RPBE predicts that Nb on Si's site in MoSi2 (I4/mmm) (remark: not checked against measurements) has a ΔEf relative to the most stable Nb site (Mo-rich limit set by E_f = 0 for a native defect) of 0.00 eV, a ΔEf relative to the most stable Nb site (Si-rich limit set by E_f = 0 for a native defect) of 6.92 eV and a ΔEf relative to the most stable Nb site (midpoint chemical potentials) of 2.90 eV. RPBE gives a niobium-on-aluminum substitution in NiAl (Pm3̄m) (remark: not checked against measurements) a ΔEf relative to the most stable Nb site (Ni-rich limit set by E_f = 0 for a native defect) of 0.00 eV, a ΔEf relative to the most stable Nb site (Al-rich limit set by E_f = 0 for a native defect) of 0.00 eV and a ΔEf relative to the most stable Nb site (midpoint chemical potentials) of 0.00 eV. RPBE gives interstitial niobium in CoSi₂ (Fm3̄m) (remark: not checked against measurements) a ΔEf relative to the most stable Nb site (Co-rich limit set by E_f = 0 for a native defect) of 0.00 eV, a ΔEf relative to the most stable Nb site (Si-rich limit set by E_f = 0 for a native defect) of 0.00 eV and a ΔEf relative to the most stable Nb site (midpoint chemical potentials) of 0.00 eV. RPBE gives Nb on Si's site in CoSi (P213) (remark: not checked against measurements) a ΔEf relative to the most stable Nb site (Co-rich limit set by E_f = 0 for a native defect) of 0.00 eV, a ΔEf relative to the most stable Nb site (Si-rich limit set by E_f = 0 for a native defect) of 0.57 eV and a ΔEf relative to the most stable Nb site (midpoint chemical potentials) of 0.00 eV. r²SCAN predicts that a niobium-on-aluminum substitution in CuAl₂ (I4/mcm) (remark: not checked against measurements) has a ΔEf relative to the most stable Nb site (Cu-rich limit set by E_f = 0 for a native defect) of 0.00 eV, a ΔEf relative to the most stable Nb site (Al-rich limit set by E_f = 0 for a native defect) of 0.00 eV and a ΔEf relative to the most stable Nb site (midpoint chemical potentials) of 0.00 eV.